DFT results

Calculations on CrIrO5 (space group C2) with r2SCAN yield an average volume per atom of 10.1 Å³/atom.